First-principles data

| Crystal | Space group | Theory | Remark | Result |
|---|---|---|---|---|
| rhombohedral Cd7Se3Te4 | #160 | DFT-PBEsol | - | volume per atom 32 Å³ per atom |
| trigonal TlNiScF6 | #149 | CHGNet 0.3.0 (machine-learned potential) | without LO-TO splitting | highest-frequency Γ mode without LO–TO splitting 500 cm^-1 |